Calculated properties

Formula	Symmetry	System	Functional	Result	experimental value
cubic ZrBaO3	Pm-3m, #221	at a pressure of 9 GPa	PBEsol	conduction-band effective mass 0.48 mₑ	-
WSeTe	P-6m2	+0.75% biaxial strain in the (0001) plane	MACE-MPA-0+D3(BJ) (machine-learned potential)	strain energy 1.317 meV atom⁻¹; average of the two in-plane principal stresses (tension taken as positive) 1.271 GPa	-
CuPt-type In0.5Ga0.5P	-	-	GLLB-SC	calculated direct band gap 1.227 eV	band gap = 1.85 eV (CuPt-ordered, 298 K, ordered alloy, smallest gap observed)
GaB5N4P2	Cm, #8	-	r2SCAN	calculated electronic band gap 1.03 eV	-